Computed values

| crystal | system | functional | remark | result |
|---|---|---|---|---|
| a-SiO₂ (4.1 Si-CH₃/nm²) | etch step (*O)2Si(CH3)2 + H2O(g) → (*O)Si(CH3)2(OH) + *OH (H2O breaking the Si-O back bond), 1.45 nm² slab cell, reaction at the Si with starting bonds of 1.64 and 1.65 Å to O and 1.84 and 1.85 Å to C, of which the 1.64 Å one is cleaved | HSE06-D3(BJ)//r²SCAN+rVV10 with a ωB97M-V cluster correction | r2SCAN+rVV10 missed its lab check on barriers; a higher saddle may lie on the way; may include the release of crowding strain; one patch of a glass that a learned potential made; one site of one small amorphous model | activation barrier (from the adsorbed state) 1.60 eV; transition-state energy (relative to the separated reactants) 1.20 eV; reverse barrier 1.52 eV |
| Si(111) with every top Si atom bearing a single Cl | etch step (*Si)2SiCl2 + HCl(g) → (*Si)SiCl3 + *SiH (HCl breaking the Si-Si back bond; once the site has reacted with 1 HCl), 1.15 nm² surface cell | RPBE//r²SCAN+rVV10 | r2SCAN+rVV10 missed its lab check on barriers; includes the strain of a crowded layer | activation barrier (from the adsorbed state) 3.07 eV; transition-state energy (relative to the separated reactants) 3.12 eV; reverse barrier 2.31 eV; overall barrier (largest rise from any state to a later one) 3.12 eV |
| hydrogen-passivated Si₀.₅Ge₀.₅(100)-(2×1) surface with a single H on every dimer atom | reaction Si-H* + Ge2H6 → Si-GeH2(GeH3)* + H2, 1.22 nm² supercell | HSE06-D3(BJ)//r²SCAN+rVV10 | r2SCAN+rVV10 missed its lab check on barriers; one random arrangement of the alloy | activation barrier (from the adsorbed state) 2.15 eV; transition-state energy (relative to the separated reactants) 1.59 eV |